Computed values

With PBEsol on HSE06 geometries, we obtain for the point defect Mo_Ti in rutile (titanium dioxide) (charge -1, spin 3/2, about D2h symmetry, nucleus: Mo with 6 O at 2.05 to 2.06 Å, part of the defect and with the most spin) (remark: transition-metal guests' couplings missed their lab check; the orbital term is left out, and may be large) an isotropic ⁹⁵Mo hyperfine coupling a of 43.0 MHz and an axial ⁹⁵Mo hyperfine coupling b (A∥ = a + 2b) of 1.16 MHz.
Calculations on Mo on Al's site in alpha-Al2O3 in R-3c (charge -1, spin 1, about C3 symmetry, nucleus: Mo with 6 O at 2.10 to 2.12 Å, part of the defect and with the most spin) with DD-PBE0 on HSE06 geometries (remark: transition-metal guests' couplings missed their lab check; the orbital term is left out, and may be large) yield an isotropic ⁹⁵Mo hyperfine coupling a of 109 MHz and an axial ⁹⁵Mo hyperfine coupling b (A∥ = a + 2b) of 14.6 MHz.
With PBEsol on HSE06 geometries, we obtain for the point defect Mo_Al in aluminum nitride (charge +1, spin 1, about C3v symmetry, nucleus: Mo with 4 N at 1.96 to 2.06 Å, part of the defect and with the most spin) (remark: transition-metal guests' couplings missed their lab check; the orbital term is left out, and may be large) an isotropic ⁹⁵Mo hyperfine coupling a of 50.4 MHz and an axial ⁹⁵Mo hyperfine coupling b (A∥ = a + 2b) of -8.74 MHz.